Simulation summary

r2SCAN molecular dynamics gives one impact of a neutral 25 eV O atom on bare Cu(111) surface (normal incidence, aim line 0.71 Å off one topmost Cu and 1.90 Å off a second topmost Cu, 0 K) (remark: one trajectory, not a mean) a largest depth attained by O along the inward normal from the uppermost host atom (negative above it) of -0.48 Å and a closest-approach distance r_min of the projectile to any copper atom of 1.15 Å.